Q: What does HSE06 ΔSCF on r2SCAN+rVV10 geometries give for a surface Al atom (bonded to 5 O; 2.0 Å below the adsorbate-free surface's top heavy atom) beside reacted Ta(NMe2)5 (turned into C10H31N5Ta (with H from the slab, on O)) on amorphous Al2O3 with 7.2 OH groups/nm² (adsorbed at an areal density of 0.45/nm²) (remark: its lab check passed, but had no case like this; one small patch, and a learned potential made the glass; the surface is metastable, as it has a lower form; other products may be lower)?
A: The E_B(Al 2p3/2) − E_B(substrate Al 2p3/2) is 0.40 eV.